W₇Zr [Im-3m, no. 229]
functional: r2SCAN
magnetic moment: 0.0 μB/atom

BCa₃N₃ [P4/mmm, no. 123]
functional: r²SCAN+rVV10
shear modulus: 29 GPa
Young's modulus: 79 GPa

BiCsO₂ [C2/c, no. 15]
functional: r2SCAN
computed band gap: 2.7 eV

MnO₆RbWY [P2₁, no. 4], (001) slab
functional: r²SCAN+U
ionization potential: 2.2 eV

CoO2 [C2/m], double counting: fixed, bands: pbesol, kelvin: 600
functional: PBEsol+DMFT at 600 K with a fixed double counting
magnetic ions' share of the states at the poorer edge of the gap by DMFT, taken as 0 if there is no gap or a wide band sets it: 0.00 %

wolframite-type NiO₄W
functional: PBEsol+DMFT at 600 K
share of one kind of magnetic ion in the states at the poorer edge of the gap by DMFT: 4 %

Ga₃Os [P4₂/mnm, no. 136]
functional: HSE06
computed least direct gap: 1.48 eV
computed band gap with spin-orbit coupling: 1.14 eV

O₄TiV [C222₁, no. 20]
functional: r²SCANh
magnetic moment: 0.2 μB/atom

Al₂O₅V [C2/c, no. 15]
functional: r²SCAN+U
volume: 9 Å³/atom

C₂Ca₃Pd₇ [R-3m, no. 166]
functional: PBEsol+DMFT at 600 K with a fixed double counting
magnetic ions' share of the states at the poorer edge of the gap by DMFT, taken as 0 if there is no gap or a wide band sets it: 0.00 %

C6O3N6 [P63/m], (11-20) surface
functional: r²SCAN+D4
surface energy: 0.1 J/m2

SrCaO2 [P4/mmm]
functional: HSE06
computed least direct gap: 4.94 eV
computed band gap with spin-orbit coupling: 4.90 eV

NdNi4Al6 [P-6m2]
functional: r2SCAN
bulk modulus: 130 GPa

SrCu3Ga2 [Cmcm]
functional: derived from r²SCAN and from the RPA on formation and cohesion (on r²SCAN's orbitals)
excess of the RPA's formation energy over the functional's: -0.002 eV per atom

Ge₂KO₉V₃ [P6₃/mmc, no. 194]
functional: r²SCAN+U
shear modulus: 51 GPa
Young's modulus: 132 GPa

Ca₄Fe₉O₁₇ [P1, no. 1]
functional: r²SCAN+U
volume: 12 Å³/atom

CaPb₆Sr [P4/mmm, no. 123]
functional: r2SCAN
magnetic moment: 0.0 μB/atom

AgZn2AlTe4 [I-42m]
functional: r2SCAN
magnetic moment: 0.0 μB/atom

Ta2BeSi [P21/m], (10-1) surface
functional: r2SCAN
work function: 4.7 eV

CGeTiV [P6₃mc, no. 186]
functional: r2SCAN
remark: the magnetic order is undecided
magnetic moment: 0.1 μB/atom

Ca₂O₈V₃ [C2/m, no. 12], transition: Curie
functional: HSE06 fit to orders
mean-field Curie temperature by the fit to orders in HSE06: 33 K
Curie-Weiss temperature by the fit to orders in HSE06: 31 K
magnon bandwidth by the fit to orders in HSE06: 34 meV
spin-wave stiffness by the fit to orders in HSE06: 14 meV Å²

LiP₃Si₃ [Pbam, no. 55]
functional: r2SCAN
computed band gap: 1.5 eV

half-Heusler PtSnTi, (100) slab
functional: r2SCAN
surface energy: 1.9 J/m2

CuSb₃Ti₂ [P-4m2, no. 115], double counting: fixed, bands: pbesol, kelvin: 600
functional: PBEsol+DMFT at 600 K with no U on the anions and a fixed double counting, paramagnetic
paramagnet's gap by DMFT: 0.0 eV
mass enhancement by DMFT: 1.23
electronic heat capacity coefficient γ by DMFT, per formula unit: 15.9 mJ/(mol K²)
paramagnet's largest lasting local moment along one axis by DMFT: 0.26 μB
largest instantaneous local moment along one axis by DMFT: 1.68 μB